Computed values

Within PBE, the (100) surface of VW₃Ge₂Si₆ (No. 12) (3.9 Å film) (remark: doubtful: it includes the strain energy of another functional's geometry) is found to have a surface energy per unit area of 1.9 J/m^2.